First-principles data

KInSe2 (102) surface in I-42d by r2SCAN => surface energy 0.37 J/m2
Sc4N3 in R-3m by r2SCAN => formation energy -1.88 eV/atom
CsNdHgSe3 in Cmcm by HSE06 => drain-induced barrier lowering of the n-type transistor 83 mV/V, mobility of electrons along the channel 55.8 cm²/(V s), rate at which polar phonons scatter the channel's electrons 131.1 per ps, subthreshold swing of the n-type transistor 75 mV per decade
InTi4S8 in F-43m by r2SCAN => formation energy -1.44 eV/atom